Calculations on tetragonal Cs$_{2}$ZnSnTe$_{4}$ (No. 121) with QSGW with the vertex yield a fundamental gap from vertex-corrected quasiparticle self-consistent GW of 2.35 eV and a minimum vertical gap E$_{g}$,dir at the vertex-corrected QSGW level of 2.80 eV. With DFT-r2SCAN, we obtain for orthorhombic Ac$_{2}$Sb$_{3}$O$_{9}$H$_{3}$ (No. 62) a net magnetization of 0.00 μB/atom. Calculations on monoclinic CsGaP (No. 12) with HSEsol yield a cell volume per atom of 28.3 Å³/atom. Calculations on orthorhombic TiO(SO$_{4}$) (titanyl sulfate) (No. 62) with DFT-r2SCAN yield a mass density of 2.76 g cm⁻³, an energy relative to the most stable decomposition products of 6 meV atom⁻¹ and a cohesion energy of 5.33 eV/atom. In experiments on TiO(SO4) (phase not stated), the density is 2.96 g/cm³. Calculations on the hexagonal Y$_{2}$Ni$_{12}$P$_{7}$(0001) surface (No. 174) (no spin) with DFT-r2SCAN yield a surface energy σ of 1.59 J/m2. Calculations on monoclinic Na$_{2}$ZnPtO$_{4}$ (No. 13) with DFT-HSE06 yield a cell volume per atom of 11.0 Å³/atom. Calculations on monoclinic TmCuMo$_{2}$O$_{8}$ (No. 13) with DFT-HSE06 yield a ΔE$_{f}$ of -2.15 eV/atom. With DFT-r2SCAN, we obtain for the orthorhombic ZrNiIr(110) surface (No. 74) (no spin) a work function Φ of 4.01 eV. With DFT-r2SCAN, we obtain for cubic Ti$_{3}$SiC (No. 221) a B$_{0}$ of 171 GPa. With DFT-r2SCAN, we obtain for tetragonal In$_{2}$AsP (No. 115) a mass density of 5.15 g cm⁻³, an energy relative to the most stable decomposition products of 6 meV atom⁻¹ and a cohesion energy of 3.14 eV/atom. With HSE06+D3, we obtain for HgGeSb2 (I-42d) a ΔE$_{f}$ of 0.11 eV/atom. With DFT-r2SCAN, we obtain for Pd16ZnSi15 (Cm) a rigidity modulus of 64 GPa and an elastic modulus (E) of 169 GPa. Calculations on the Co$_\text{B}$ defect in rhombohedral MgB$_{9}$N (No. 166) with the study of a defect (r2SCAN, against HSE06's band edges) yield an energy of formation of the defect with the Fermi energy at the gap centre, in the growth limit that favours it of 3.90 eV and a formation energy of the defect on its preferred site (Fermi level at midgap, most favourable chemical potentials) of 3.90 eV. Calculations on Pb11AuSn4Te16 (Cm) (no spin) with HSEsol yield a ΔE$_{f}$ of -0.35 eV/atom. Calculations on AcCuIn4 (Cmcm) with DFT-r2SCAN yield a net magnetization of 0.00 μB/atom. Calculations on the monoclinic NiOsSb$_{6}$(10-1) surface (No. 12) (no spin) with r2SCAN+rVV10 yield a work function Φ of 4.55 eV. With DFT-r2SCAN, we obtain for the orthorhombic ZnHfN$_{2}$(110) surface (No. 33) an ionisation energy of 4.55 eV. Calculations on rock-salt strontium telluride with r2SCAN+rVV10 yield a ΔE$_{f}$ of -2.04 eV/atom. Calculations on delafossite CuFeO2 (R-3m) (face: (0 0 1)) with DFT-r2SCAN yield a surface energy γ of the (001) face with its energetically favored termination of 1.27 J/m2 and a work function Φ of the (001) surface (lowest-energy termination) of 6.53 eV. Calculations on the cubic Nb$_{6}$FeRh(210) surface (No. 200) with DFT-r2SCAN yield a surface energy σ of 2.63 J/m2. With DFT-PBEsol, we obtain for Ti5In2O2 (Imma) a B$_{0}$ of 126 GPa. With DFT-r2SCAN, we obtain for trigonal CaZn$_{2}$P$_{2}$ (No. 164) a rigidity modulus of 51 GPa and an elastic modulus (E) of 124 GPa. With DFT-HSE06, we obtain for orthorhombic SrLu$_{2}$O$_{4}$ (strontium lutetium oxide) (No. 62) a theoretical direct gap E$_{g}$^dir of 5.32 eV, a mass density of 8.50 g cm⁻³ and an energy relative to the most stable decomposition products of -13 meV atom⁻¹. Calculations on rhombohedral Li$_{16}$Mn$_{7}$TiTe$_{8}$O$_{48}$ (No. 146) with r2SCAN+U yield a B$_{0}$ of 156 GPa. With DFT-r2SCAN, we obtain for a (010) slab of monoclinic B$_{4}$C (boron carbide) (No. 8) an ionisation energy of 5.53 eV. Calculations on the sulvanite-type copper tantalum telluride(310) surface with r2SCAN+rVV10 (remark: may be polar) yield a surface energy σ of 0.72 J/m2. With RPA, on RPBE's structures, we obtain for the NaCl-type neodymium monotelluride(100) surface (sites: 1) a hydrogen adsorption energy in the random phase approximation of 0.05 eV. With DFT-r2SCAN, we obtain for tetragonal PmNiGa$_{3}$ (No. 107) a crystal elongation from the Wulff construction of 1.02, a flatness of the equilibrium crystal habit of 1, an average surface energy of the equilibrium crystal shape of 1.31 J/m2, a formation energy E$_{f}$ of 5 nm NPs of -0.476 eV/atom, a degree of sphericity of the equilibrium crystal habit of 0.95 and a contribution of {001} to the surface area of the equilibrium crystal shape (ECS) of 9.1 %. Calculations on Ag2GaAlS4 (I-4) with the study of doping limits (r2SCAN+rVV10, against HSE06's band edges) yield an n-type doping limit (E$_{CBM}$ − E$_{F}$) of 0.97 eV and a p-type Fermi-level pinning energy above the valence-band maximum of -0.04 eV. Calculations on HfZrN2 (P4/mmm) with DFT-r2SCAN yield a cell volume per atom of 11.8 Å³/atom. Calculations on monoclinic Mo$_{7}$TeBr$_{16}$Cl$_{8}$ (No. 8) with r2SCAN+U+rVV10 yield a rigidity modulus of 6 GPa and an elastic modulus (E) of 17 GPa. With DFT-r2SCAN, we obtain for monoclinic Nd$_{5}$Ir$_{2}$O$_{12}$ (No. 12) (remark: 4f moments left out) a site magnetic moment (max.) of 0.61 μ_B, a magnetization of 0.00 T and a FM stabilisation energy against the most favourable competing order of -20 meV per magnetic atom.